With r²SCAN, we obtain for Ni4Pt2Ge [P1] a number of electrons in occupied 4p states per Ge atom of 3.0 and a barycentre of the filled part of the Ge 4p band referenced to the Fermi energy of -5.04 eV. With r²SCAN, we obtain for Cs2AgAl3F12 [R-3m] a number of electrons in occupied 2p states per F atom of 5.7 and an occupied F 2p band center relative to the valence band maximum of -4.45 eV. With r²SCAN, we obtain for Na2WTe4O12 [C2/c] a number of electrons in occupied 5d states per W atom of 3.1, an occupied W 5d band center relative to the valence band maximum of -4.41 eV, a number of electrons in occupied 5s states per Te atom of 1.4, an occupied Te 5s band center relative to the valence band maximum of -8.08 eV, a number of electrons in occupied 5p states per Te atom of 1.9 and an occupied Te 5p band center relative to the valence band maximum of -4.34 eV. With r2SCAN+rVV10, we obtain for C14H19BrO4 [P21] a number of electrons in occupied 4p states per Br atom of 5.1 and an occupied Br 4p band center relative to the valence band maximum of -1.89 eV. Calculations on Ta3Fe2Ru [P4/mmm] with r²SCAN yield a number of electrons in occupied 5d states per Ta atom of 4.0, a barycentre of the filled part of the Ta 5d band referenced to the Fermi energy of -3.02 eV, a number of electrons in occupied 3d states per Fe atom of 6.8, a barycentre of the filled part of the Fe 3d band referenced to the Fermi energy of -2.30 eV, a number of electrons in occupied 4d states per Ru atom of 7.3 and a barycentre of the filled part of the Ru 4d band referenced to the Fermi energy of -3.52 eV. With r²SCAN, we obtain for La2MgIr3As4 [P-4m2] a number of electrons in occupied 4s states per As atom of 1.6, a barycentre of the filled part of the As 4s band referenced to the Fermi energy of -11.95 eV, a number of electrons in occupied 4p states per As atom of 3.6 and a barycentre of the filled part of the As 4p band referenced to the Fermi energy of -4.32 eV. Calculations on Y6C2O2N [C2/m] with r²SCAN yield a number of electrons in occupied 4d states per Y atom of 1.7, a barycentre of the filled part of the Y 4d band referenced to the Fermi energy of -2.83 eV, a number of electrons in occupied 2p states per C atom of 3.4, a barycentre of the filled part of the C 2p band referenced to the Fermi energy of -2.04 eV, a number of electrons in occupied 2p states per O atom of 4.9 and a barycentre of the filled part of the O 2p band referenced to the Fermi energy of -5.44 eV. With r2SCAN+U+rVV10, we obtain for MnTcBr6 [P-31m] a number of electrons in occupied 3d states per Mn atom of 5.2, an occupied Mn 3d band center relative to the valence band maximum of -3.22 eV, a number of electrons in occupied 4d states per Tc atom of 5.3, an occupied Tc 4d band center relative to the valence band maximum of -2.98 eV, a number of electrons in occupied 4p states per Br atom of 5.3 and an occupied Br 4p band center relative to the valence band maximum of -2.15 eV. With r²SCAN, we obtain for Bi3HfNbO9 [P21] a number of electrons in occupied 4d states per Nb atom of 2.5, an occupied Nb 4d band center relative to the valence band maximum of -3.78 eV, a number of electrons in occupied 2p states per O atom of 4.9 and an occupied O 2p band center relative to the valence band maximum of -2.37 eV. With r²SCAN, we obtain for Er5(BO3)2F9 [C2/c] a number of electrons in occupied 5d states per Er atom of 1.0, an occupied Er 5d band center relative to the valence band maximum of -3.49 eV, a number of electrons in occupied 2p states per B atom of 1.0, an occupied B 2p band center relative to the valence band maximum of -4.24 eV, a number of electrons in occupied 2p states per O atom of 4.9 and an occupied O 2p band center relative to the valence band maximum of -2.30 eV. Calculations on Ba2MnScTe5 [Cmc21] with r2SCAN+rVV10 yield a number of electrons in occupied 5p states per Ba atom of 6.0, a barycentre of the filled part of the Ba 5p band referenced to the Fermi energy of -12.91 eV, a number of electrons in occupied 3d states per Mn atom of 5.4, a barycentre of the filled part of the Mn 3d band referenced to the Fermi energy of -3.08 eV, a number of electrons in occupied 3d states per Sc atom of 1.7 and a barycentre of the filled part of the Sc 3d band referenced to the Fermi energy of -1.86 eV. With r²SCAN, we obtain for Zr2Co15Ni2 [R-3m] a number of electrons in occupied 4d states per Zr atom of 3.1, a barycentre of the filled part of the Zr 4d band referenced to the Fermi energy of -2.80 eV, a number of electrons in occupied 3d states per Co atom of 7.8, a barycentre of the filled part of the Co 3d band referenced to the Fermi energy of -2.96 eV, a number of electrons in occupied 3d states per Ni atom of 8.8 and a barycentre of the filled part of the Ni 3d band referenced to the Fermi energy of -2.18 eV.